Q: What does r2SCAN+rVV10 give for the reaction I(g) → I(surface) on initially bare RuAl(110), after adsorbing 4.0 I per nm² (1.00 nm² cell) (remark: this method missed its lab check; r2SCAN+rVV10's magnetism here may be an artefact)?
A: The ΔE_r averaged over coverage from 0 to this value is -3.42 eV.

Q: What does r2SCAN on r2SCAN+rVV10 geometries give for the reaction P=O + H2O → P(OH)-OH of one molecule with one P=O bond in borophosphosilicate glass (BPSG) with 3 B and 2 P atoms per 14 Si atoms (Si28B6P4O75 cell) (at the bond with the lowest-energy activated complex found) (remark: barely checked against measurements; the glass is a bond-switching model; probably about 0.2 eV too low, to judge by coupled cluster on molecules; a higher saddle may lie on the way)?
A: The E_act with respect to the molecule's most favorable state next to the bond is 0.55 eV.

Q: What does r2SCAN+rVV10 give for a dangling bond of O3≡Si• type near the SiO2/Si0.75Ge0.25(001) interface (Si0.75Ge0.25 strained to Si) (3.6 Å into the amorphous SiO2 from interface 2, total charge 0, reaction: Si-H + H2O → Si-OH + H2) (remark: one path at one site in one model; the products have a lower arrangement; not checked against measurements)?
A: The E_a,rev is 2.00 eV and the ΔE_rxn is -0.50 eV.

Q: What does PBEsol ΔSCF on r2SCAN+rVV10 geometries give for a C atom (bonded to 3 H and C) of intact adsorbed acetic acid on bare CoSi2(111), ending in a Si-Co-Si trilayer (coverage 0.91 per nm²) (remark: its lab check passed, but had no case like this; at best metastable, as a reacted form is lower; the hole is probably overscreened in this small cell; a charge-transfer final state, so the main line may lie higher)?
A: The C 1s core-electron binding energy (CEBE) from E_F on a scale anchored to one measured line is 286.10 eV.

Q: What does r2SCAN + Boltzmann transport give for body-centred cubic tungsten (100) substrate with a thin melt-quenched TiN coating (areal atomic density of layer 44 nm⁻², 2 samples averaged, 161 Å² periodic surface cell) (remark: this method missed its lab check; a learned potential made the layer; the bare face reconstructs in this cell; so thin a layer can crystallize, which makes the result depend on the cell; a lower electronic state was found but not used)?
A: The 1 - p (0 for a specular surface) is 0.751 and the dρ/d(1/t) per surface in the thick-film limit is 14.60 μΩ cm nm.

Task: estimate the RPBE ΔSCF on r2SCAN+rVV10 geometries result for a C atom (in C14H17Ru; bonded to 3 H and C) of the adsorbed product of the step Ru(EtCp)2 → C14H17Ru* + H* (Ru(EtCp)2 dissociates at a C-H bond of an ethyl's CH3) on adsorbate-free Ir(111) (θ = 0.98 nm⁻²) (remark: not checked against measurements; the product may have lower forms).
Answer: core-level C 1s binding-energy shift (relative to C bonded to 3 H and C in gaseous Ru(EtCp)2, after adding the adsorbate-free surface's work function) -0.31 eV

Task: estimate the LAK on r2SCAN geometries result for 4H-SiC (P63mc) with a substitutional Ga concentration of 3.0×10²¹/cm³ (6.25% of C lattice sites) (charge-neutral periodic doping, hexagonal site bonded to 4 silicon atoms, cell fixed to the undoped r2SCAN lattice, dopant site symmetry 3m, no spin-orbit interaction) (remark: not checked against measurements; another form is close in energy, and other methods may prefer it; the valence band edge is ill-defined).
Answer: calculated mean energy of the third-lowest minority-spin impurity band in the gap (above the valence band edge) 1.92 eV, calculated bottom of the third-lowest minority-spin impurity band in the gap (above the valence band edge) 0.91 eV, calculated top of the third-lowest minority-spin impurity band in the gap (above the valence band edge) 2.74 eV, filling of the third-lowest minority-spin impurity band in the gap 40 %, share on Ga of the third-lowest minority-spin impurity band in the gap 36 % and share on Ga's neighbors of the third-lowest minority-spin impurity band in the gap 32 %

Q: What does HSE06 give for a substitutional Mn impurity at the Ti site in anatase O2Ti (ground-state structure at each charge state q) (remark: the supercell may bias an open shell's anisotropy; a doubtful electronic state; it may have changed its form; not checked against measurements)?
A: The thermodynamic transition level ε(-1/-2) relative to the valence band maximum under -2% biaxial strain in the (001) plane is 3.446 eV.

Task: estimate the RPBE at r2SCAN's lattice result for Si on Hf's site next to interstitial N in monoclinic HfO2 (space group P21/c) (charge -1, at a 4-fold site of O, C1 symmetry, local vibrational mode: the 3rd highest of 4, mainly a stretch of O-Si) (remark: its lab check passed, but had no case like this).
Answer: harmonic wavenumber 871 cm^-1

Q: What does r2SCAN+rVV10 + harmonic transition-state theory on rescaled r2SCAN geometries and vibrations give for O hopping between interstitial positions in Rh (space group Fm-3m) (remark: the same calculation in r2SCAN missed its lab check on diffusivities)?
A: The log10 of the diffusion coefficient in m²/s at 100 °C is -27.2, the log10 of the diffusion coefficient in m²/s at 400 °C is -17.8, the log10 of the diffusion coefficient in m²/s at 800 °C is -13.5, the activation energy for diffusion from the Arrhenius slope at 400 °C is 1.55 eV and the log₁₀[D₀/(m² s⁻¹)] at 400 °C is -6.2.

Task: estimate the HSE06 result for a substitutional W impurity at the Zr site in monoclinic O2Zr (net magnetization 0 μB (q = +2), 1 μB (q = +1)) (remark: the host also self-traps holes; such values missed their lab check).
Answer: full width at half maximum of the emission band at 0 K for hole capture at charge +1 0.54 eV

Task: estimate the r2SCAN on r2SCAN+rVV10 geometries result for a C atom (in C5H9N2, which has no bond to the surface; bonded to H, C and N; one of 2 alike) of reacted 1,3-dimethylimidazol-2-ylidene (turned into C5H9N2 (with H from the slab, with no bond to the surface)) on SiO2 (amorphous, 4.1 surface OH per nm²) (θ = 0.69 nm⁻²) (remark: one small patch, and a learned potential made the glass; the surface is metastable, as it has a lower form; other products may be lower).
Answer: ground-state q_Bader(C) 0.38 e, Bader charge of C with the core hole (hole charge included) -0.74 e and Bader electron gain ΔN of the adsorbate in response to core ionization (overestimates the transferred charge) 0.06

Task: estimate the r2SCAN with HSE06 band edges result for Rh on Mg's site in MgO (space group Fm-3m).
Answer: lowest charge state that is stable -1 e

Task: estimate the HSE06 on r2SCAN geometries result for interstitial Ti at the 30° Shockley partial in Si (space group Fd-3m) (Burgers vector 1/6⟨112⟩, line along ⟨110⟩, glide plane (111), core structure: glide set, with its core atoms paired along the line, one defect per 15.4 Å of line) (remark: the same calculation in r2SCAN missed its lab check).
Answer: binding energy to the dislocation (positive = attractive) at a Fermi level 0.16 eV above the VBM 0.22 eV and binding energy to the dislocation (positive = attractive) at a Fermi level 1.11 eV above the VBM 0.19 eV

Task: estimate the CCSD(T)//ωB97X-D3(BJ) result for the SiHFBr + F⁺ + 2e⁻ channel in the electron ionization of gas-phase SiHF2Br (remark: not checked against measurements).
Answer: 0 K thermochemical threshold energy 24.14 eV

Task: estimate the RPBE result for Zr at the coincidence interface of Cu(111) with β-Si3N4(0001) (one solute atom per 0.50 nm², matched at 9:1 surface cells, rotated by 0°, Si3N4 strained by -0.3% and -0.3%) (remark: not checked against measurements; an idealized interface, with no sites tried inside the Si3N4).
Answer: segregation energy at the preferred site with respect to the substitutional position in bulk Cu (negative = exothermic) -1.29 eV